First-principles data

r2SCAN shifted to the HSE06 gap predicts that Na3CeU2N6 [#12] has a principal index of refraction at λ = 589 nm with vibration direction 34° from c of 2.20, a refractive index n at 44° from [010] (λ = 589 nm) of 2.78 and a refractive index n at 46° from [010] (λ = 589 nm) of 2.87. r2SCAN shifted to the HSE06 gap gives Na2HgThS4 [#10] a refractive index for 589 nm light polarised parallel to the c-axis of 2.41, a refractive index at 589 nm normal to the bc plane of 2.63 and a refractive index along the b axis at 589 nm of 2.71. r2SCAN+rVV10 shifted to the HSE06 gap predicts that La2(C3H2O6)3·6H2O [R32] has a refractive index for 589 nm light polarised normal to the c axis of 1.57 and a refractive index for 589 nm light polarised parallel to the c-axis of 1.53. r2SCAN+rVV10 shifted to the HSE06 gap gives Rb2PbTeS [#11] a refractive index at 589 nm for light polarized at 25° to a of 2.38, a principal index of refraction at λ = 589 nm with vibration direction 39° from c of 2.71 and a refractive index along the b axis at 589 nm of 3.44. r2SCAN shifted to the HSE06 gap predicts that CsCu2Sc3Se6 [C2/m] has a refractive index at 589 nm nearly normal to the bc plane of 3.16, a principal index of refraction at λ = 589 nm with vibration direction 4° from c of 3.30 and a refractive index along the b axis at 589 nm of 3.44. r2SCAN shifted to the HSE06 gap predicts that KBeP [Pnma] has a real part of the refractive index for E ∥ a at 589 nm of 2.32, a refractive index along the b axis at 589 nm of 2.84 and a refractive index for 589 nm light polarised parallel to the c-axis of 2.47. r2SCAN shifted to the HSE06 gap gives Cd2Ge7O16 [#117] a refractive index for 589 nm light polarised normal to the c axis of 1.85 and a refractive index for 589 nm light polarised parallel to the c-axis of 1.84. r2SCAN shifted to the HSE06 gap gives BaHfN2 [#122] a refractive index for 589 nm light polarised normal to the c axis of 2.57 and a refractive index for 589 nm light polarised parallel to the c-axis of 2.47. r2SCAN shifted to the HSE06 gap predicts that Sr2CaTi3O9 [#42] has a real part of the refractive index for E ∥ a at 589 nm of 2.31, a refractive index along the b axis at 589 nm of 2.31 and a refractive index for 589 nm light polarised parallel to the c-axis of 2.32. r2SCAN+rVV10 shifted to the HSE06 gap predicts that C7H4CuNS2 [I-4] has a refractive index for 589 nm light polarised normal to the c axis of 2.04 and a refractive index for 589 nm light polarised parallel to the c-axis of 2.28. r2SCAN shifted to the HSE06 gap gives K2MoAs2O9 [#14] a refractive index at 589 nm for light polarized at 51° to a of 1.74, a refractive index along the b axis at 589 nm of 1.78 and a principal index of refraction at λ = 589 nm with vibration direction 25° from c of 1.88. r2SCAN+rVV10 shifted to the HSE06 gap gives PbSCl [#12] a refractive index along the b axis at 589 nm of 2.59, a refractive index along c* at a wavelength of 589 nm of 2.59 and a real part of the refractive index for E ∥ a at 589 nm of 2.81. r2SCAN+U shifted to the HSE06 gap gives NiSbO(PO4)2 [#62] a real part of the refractive index for E ∥ a at 589 nm of 2.20, a refractive index along the b axis at 589 nm of 2.04 and a refractive index for 589 nm light polarised parallel to the c-axis of 1.81. r2SCAN+rVV10 shifted to the HSE06 gap predicts that C7H6Br2N4Zn [#14] has a refractive index along the b axis at 589 nm of 1.74, a refractive index at 589 nm for light polarized at 28° to a of 1.83 and a principal index of refraction at λ = 589 nm with vibration direction 16° from c of 1.91. r2SCAN shifted to the HSE06 gap predicts that Ca3C3Se [#65] has a real part of the refractive index for E ∥ a at 589 nm of 2.28, a refractive index along the b axis at 589 nm of 3.22 and a refractive index for 589 nm light polarised parallel to the c-axis of 2.29. r2SCAN shifted to the HSE06 gap predicts that AcScMoO6 [#149] has a refractive index for 589 nm light polarised normal to the c axis of 2.24 and a refractive index for 589 nm light polarised parallel to the c-axis of 2.20. r2SCAN+rVV10 shifted to the HSE06 gap predicts that KAgScCl6 [C2] has a refractive index at 589 nm for light polarized at 38° to a of 1.63, a principal index of refraction at λ = 589 nm with vibration direction 42° from c of 2.03 and a refractive index along the b axis at 589 nm of 2.26. r2SCAN shifted to the HSE06 gap predicts that Cs3WH7 [#42] has a real part of the refractive index for E ∥ a at 589 nm of 1.88, a refractive index along the b axis at 589 nm of 1.89 and a refractive index for 589 nm light polarised parallel to the c-axis of 1.87. r2SCAN shifted to the HSE06 gap predicts that delafossite PrCuO2 has a refractive index for 589 nm light polarised normal to the c axis of 2.18 and a refractive index for 589 nm light polarised parallel to the c-axis of 2.02. r2SCAN+rVV10 shifted to the HSE06 gap predicts that C18H26CuN4O8S2 [P-1] has a refractive index at 589 nm for light polarized at 16° to a of 1.59, a principal index of refraction at λ = 589 nm with vibration direction 47° from c of 1.75 and a refractive index n at 36° from [010] (λ = 589 nm) of 1.89. r2SCAN shifted to the HSE06 gap with spin–orbit coupling gives K4Mg2PbSn [#38] a real part of the refractive index for E ∥ a at 589 nm of 3.24, a refractive index along the b axis at 589 nm of 2.12 and a refractive index for 589 nm light polarised parallel to the c-axis of 2.91. r2SCAN+rVV10 shifted to the HSE06 gap gives C23H30O9 [#1] a principal index of refraction at λ = 589 nm with vibration direction 40° from c of 1.61, a refractive index n at 43° from [010] (λ = 589 nm) of 1.65 and a refractive index at 589 nm for light polarized at 19° to a of 1.68. r2SCAN shifted to the HSE06 gap predicts that RbLiNd2Mo4O16 [#15] has a refractive index along the b axis at 589 nm of 2.07, a principal index of refraction at λ = 589 nm with vibration direction 29° from c of 2.08 and a refractive index at 589 nm for light polarized at 32° to a of 2.11. r2SCAN+rVV10 shifted to the HSE06 gap predicts that C13H14N3O4P [C2] has a principal index of refraction at λ = 589 nm with vibration direction 22° from c of 1.57, a refractive index along the b axis at 589 nm of 1.93 and a refractive index at 589 nm for light polarized at 42° to a of 2.20. r2SCAN shifted to the HSE06 gap with spin–orbit coupling predicts that RbPbBiBr6 [#163] has a refractive index for 589 nm light polarised normal to the c axis of 2.22 and a refractive index for 589 nm light polarised parallel to the c-axis of 2.18. r2SCAN+U shifted to the HSE06 gap gives aeschynite-type YCrWO6 a real part of the refractive index for E ∥ a at 589 nm of 2.22, a refractive index along the b axis at 589 nm of 2.26 and a refractive index for 589 nm light polarised parallel to the c-axis of 2.34. r2SCAN+rVV10 shifted to the HSE06 gap predicts that RbBa2NpS5 [Immm] has a real part of the refractive index for E ∥ a at 589 nm of 2.36, a refractive index along the b axis at 589 nm of 2.87 and a refractive index for 589 nm light polarised parallel to the c-axis of 2.57. r2SCAN+U shifted to the HSE06 gap gives CaCo2(PO4)2 [#15] a refractive index at 589 nm nearly normal to the bc plane of 1.70, a refractive index along the b axis at 589 nm of 1.71 and a principal index of refraction at λ = 589 nm with vibration direction 5° from c of 1.72. r2SCAN+rVV10 shifted to the HSE06 gap predicts that SrCuScTe3 [P21/m] has a refractive index at 589 nm for light polarized at 37° to a of 3.22, a refractive index along the b axis at 589 nm of 3.77 and a principal index of refraction at λ = 589 nm with vibration direction 51° from c of 4.20. r2SCAN shifted to the HSE06 gap gives monoclinic Na2CO3 a principal index of refraction at λ = 589 nm with vibration direction 37° from c of 1.43, a refractive index along the b axis at 589 nm of 1.58 and a refractive index at 589 nm for light polarized at 24° to a of 1.59. When it is measured, the refractive index is 1.53. r2SCAN shifted to the HSE06 gap gives Li2EuGeO4 [I-42m] a refractive index for 589 nm light polarised normal to the c axis of 1.95 and a refractive index for 589 nm light polarised parallel to the c-axis of 2.01. r2SCAN shifted to the HSE06 gap predicts that RbBi3O4Cl2 [#38] has a real part of the refractive index for E ∥ a at 589 nm of 2.21, a refractive index along the b axis at 589 nm of 2.21 and a refractive index for 589 nm light polarised parallel to the c-axis of 2.06.